Simulation summary

Task: estimate the HSE06+D3(BJ) result for S on O's site near the interface of amorphous HfO2 on monolayer MoS2 (5.5 Å into the amorphous HfO2 from interface 2, at a site bonded to 3 Hf) (remark: one site in one model; a metastable level; not converged with the cell's size; its depth differs with its charge; this method missed its lab check; includes rebonding).
Answer: vertical charge transition level (+3 → +2, at the charge-+3 geometry) above the valence band edge of monolayer MoS₂ 2.15 eV, structural relaxation energy after vertical charging, q = +3 to q = +2 1.41 eV and ΔQ (+3/+2) 22.6 amu^½ Å